First-principles data

Within r2SCAN meta-GGA, Li2AuGe (space group F-43m) is found to have an orbital-resolved DOS at EF for Au 5d (eV⁻¹ per Au atom) of 0.12, an orbital-resolved DOS at EF for Ge 4s (eV⁻¹ per Ge atom) of 0.036 and an orbital-resolved DOS at EF for Ge 4p (eV⁻¹ per Ge atom) of 0.65.
Within r2SCAN meta-GGA, YNi2Ga3 (space group P6/mmm) is found to have an orbital-resolved DOS at EF for Y 4d (eV⁻¹ per Y atom) of 0.51, an orbital-resolved DOS at EF for Ni 3d (eV⁻¹ per Ni atom) of 0.54, an orbital-resolved DOS at EF for Ga 4s (eV⁻¹ per Ga atom) of 0.020 and an orbital-resolved DOS at EF for Ga 4p (eV⁻¹ per Ga atom) of 0.27.
ScNiAl2 (space group Cmcm) was studied in r2SCAN meta-GGA, where its orbital-resolved DOS at EF for Sc 3d (eV⁻¹ per Sc atom) equals 0.67, its orbital-resolved DOS at EF for Ni 3d (eV⁻¹ per Ni atom) equals 0.25 and its orbital-resolved DOS at EF for Al 3p (eV⁻¹ per Al atom) equals 0.25.
CaIn (space group Cmmm) was studied in r2SCAN meta-GGA, where its orbital-resolved DOS at EF for Ca 3d (eV⁻¹ per Ca atom) equals 0.28, its orbital-resolved DOS at EF for In 5s (eV⁻¹ per In atom) equals 0.048 and its orbital-resolved DOS at EF for In 5p (eV⁻¹ per In atom) equals 0.43.
La2ScGa (space group P21/m) was studied in r2SCAN meta-GGA, where its orbital-resolved DOS at EF for La 5d (eV⁻¹ per La atom) equals 0.67, its orbital-resolved DOS at EF for La 4f (eV⁻¹ per La atom) equals 0.097, its orbital-resolved DOS at EF for Sc 3d (eV⁻¹ per Sc atom) equals 0.80, its orbital-resolved DOS at EF for Ga 4s (eV⁻¹ per Ga atom) equals 0.012 and its orbital-resolved DOS at EF for Ga 4p (eV⁻¹ per Ga atom) equals 0.31.
Mn4ZnSiC2 (space group P-6m2) was studied in r2SCAN meta-GGA, where its orbital-resolved DOS at EF for Mn 3d (eV⁻¹ per Mn atom) equals 0.17, its orbital-resolved DOS at EF for Zn 3d (eV⁻¹ per Zn atom) equals 0.004, its orbital-resolved DOS at EF for Si 3p (eV⁻¹ per Si atom) equals 0.059 and its orbital-resolved DOS at EF for C 2p (eV⁻¹ per C atom) equals 0.022.
Within r2SCAN meta-GGA, Sr4InO5 (space group I4) is found to have an orbital-resolved DOS at EF for Sr 4d (eV⁻¹ per Sr atom) of 0.030, an orbital-resolved DOS at EF for In 5s (eV⁻¹ per In atom) of 0.45, an orbital-resolved DOS at EF for In 5p (eV⁻¹ per In atom) of 0.12 and an orbital-resolved DOS at EF for O 2p (eV⁻¹ per O atom) of 0.10.
Within r2SCAN meta-GGA, BaSr4In2 (space group R-3m) is found to have an orbital-resolved DOS at EF for Ba 5d (eV⁻¹ per Ba atom) of 0.043, an orbital-resolved DOS at EF for Sr 4d (eV⁻¹ per Sr atom) of 0.10, an orbital-resolved DOS at EF for In 5s (eV⁻¹ per In atom) of 0.003 and an orbital-resolved DOS at EF for In 5p (eV⁻¹ per In atom) of 0.33.